Simulation summary

Task: estimate the ωB97X-D3(BJ) result for gaseous W(OH)3 (name: trihydroxotungsten) (remark: a ground state's spin is unsure).
Answer: zero-point energy correction 1.087 eV, lowest harmonic vibrational wavenumber 140 1/cm and ω$_{max}$ (harmonic) 3858 1/cm

Q: What does r2SCAN-D4//ωB97X-D3(BJ) give for dissociative ionization of gaseous MoH(CO)$_2$ by electron impact to give MoH(CO) + CO⁺ + 2 e⁻ (remark: not checked against measurements)?
A: The thermodynamic energy threshold E$_{thr}$ at 0 K is 15.93 eV.

Task: estimate the PBEsol ΔSCF on r2SCAN+rVV10 geometries result for an O atom (bonded to C, and to Ti of the surface) of intact adsorbed acetone on bare TiN(100) (coverage 0.86 per nm²) (remark: its lab check passed, but had no case like this).
Answer: BE(O 1s) relative to the Fermi edge with single-line experimental calibration 530.56 eV

Task: estimate the ωB97M-V with measured sublimation enthalpies result for the reaction IrH(CO)4(g) + 4 O3(g) → Ir(s) + 4 CO2(g) + 1/2 H2(g) + 4 O2(g) (remark: this method missed its lab check).
Answer: ΔH_298K for the reaction -17.62 eV

Q: What does B3LYP-D4/C-PCM with 12 explicit outer waters give for aqueous [Ni(H2P2O7)(H2O)5] (octahedral, triplet, ligand bound by 1 phosphoryl O, protonated at phosphoryl O ×2; ligand, in any protonation state: pyrophosphate)?
A: The ⟨r(Ni–O_phosphoryl)⟩ is 2.080 Å, the average Ni–O$_w$ bond distance is 2.105 Å, the count of donated hydrogen bonds to outer-sphere water is 8 and the number of H-bonds accepted from outer-shell waters is 9.

Task: estimate the LDA result for polar orthorhombic (Pca21) ZrO2 with Sm on 6.25% of the cation sites and compensating vacancies on 1.56% of the O sites (stress-free, one quasi-random Zr30Sm2O63 cell) (remark: not checked against measurements).
Answer: orientationally averaged ε$_∞$ 5.43

Q: What does HSE06 on r2SCAN geometries give for an O atom (bonded to 4 Ga at 1.94 to 2.30 Å) in Ga$_2$O$_3$ (amorphous) (defect-free, quenched sample 1) (remark: such values missed their lab check; a learned potential made the glass)?
A: The C_Q(¹⁷O) is -3.65 MHz.

Task: estimate the HSE06 result for interstitial O in rutile SnO2 [P42/mnm] (charge +1, spin 1/2, about C1 symmetry).
Answer: total spin-up minus spin-down population of the O atoms 1.00 electrons and total spin-up minus spin-down population of the Sn atoms 0.00 electrons

Task: estimate the PBEsol + Boltzmann transport with a constant mean free path result for Sn$_2$CuBa [No. 63] (r2SCAN structure, axes c < a < b) (remark: not checked against measurements).
Answer: transverse ordinary magnetoresistance Δρ/ρ$_0$ (three-axis mean, B × mean free path = 100 T·nm) 4.0 %, transverse ordinary magnetoresistance Δρ/ρ$_0$ (three-axis mean, B × mean free path = 1000 T·nm) 86 %, orbital Δρ/ρ (B ∥ I, three-axis average, Bℓ = 100 T nm) 1.7 % and orbital Δρ/ρ (B ∥ I, three-axis average, Bℓ = 1000 T nm) 22 %

Task: estimate the CCSD(T)//PBE0-D3(BJ) result for the gas-phase reaction Cr(CO)5(SMe2) → Cr(CO)4(SMe2) + CO (remark: the program warned about an electronic state).
Answer: DH_298 (bond dissociation enthalpy) 154.7 kJ mol⁻¹

Q: What does r²SCAN give for a Ga atom (bonded to 6 O at 1.87 to 2.05 Å) in amorphous 2:2:1 indium-gallium-zinc oxide (defect-free, quenched sample 5) (remark: such values missed their lab check; a learned potential made the glass)?
A: The ⁷¹Ga quadrupolar coupling constant C_Q is -17.6 MHz and the asymmetry η$_Q$ of the quadrupole coupling tensor is 0.22.

Q: What does PBEsol on r2SCAN geometries give for the model's 14 N atoms bonded to five Ti and one Zr in the electrode in a stack of metal-insulator-metal stack (amorphous ZrO$_2$, TiN(001) electrodes) (remark: atoms' shifts narrowly missed their lab check; one small model of the interface; the stack has a lower, rebuilt form)?
A: The mean initial-state N 1s CLS relative to the average BE in the electrode interior is -0.09 eV, the minimum initial-state N 1s core-level shift relative to the mean line inside the electrode is -0.20 eV and the highest nitrogen 1s core-level binding-energy shift (initial state) from the average over the interior of the electrode is 0.05 eV.